Simulation summary

Within DFT-HSE06, a C atom (bonded to 3 Si at 1.98 to 2.00 Å; 0.0 Å from the defect's centre; 0.4 Å into the amorphous SiO2 from the interface at the Si face (0001) of 4H-SiC) at a C dangling bond (backed by three Si, a C adatom over a second-layer C) (charge 0; spin moment 1 μB; 0.4 Å into the amorphous SiO2 from the interface at the Si face (0001) of 4H-SiC) in a stack of nitrided SiO2 on the polar faces of 4H-SiC (remark: one small model of the interface) is found to have a ground-state intrinsic atomic orbital charge q_IAO of C of -0.70 e.